Calculated properties

1. rhombohedral Ir3Se6Te2 (R-3, #148): DFT (r2SCAN) net magnetic moment μ 0.00 Bohr magnetons per atom
2. Ba5SrO6 (C2/m): hybrid DFT (HSE06) net magnetic moment μ 0.00 Bohr magnetons per atom
3. rhombohedral B6O (boron suboxide) (R-3m, #166): DFT (r2SCAN) net magnetic moment μ 0.00 Bohr magnetons per atom
4. orthorhombic Ca2IrSr (Cmcm, #63): DFT (r2SCAN) net magnetic moment μ 0.00 Bohr magnetons per atom
5. pyrite-type platinum dibismuthide (Pa-3, #205): DFT (r2SCAN) net magnetic moment μ 0.00 Bohr magnetons per atom
6. trigonal Mg2N2Ta (P-3m1, #164): r2SCAN+rVV10 net magnetic moment μ 0.00 Bohr magnetons per atom
7. LuAsO4 (I41/amd): DFT (r2SCAN) net magnetic moment μ 0.00 Bohr magnetons per atom
8. orthorhombic AlN2Y (Pna21, #33): DFT (r2SCAN) net magnetic moment μ 0.00 Bohr magnetons per atom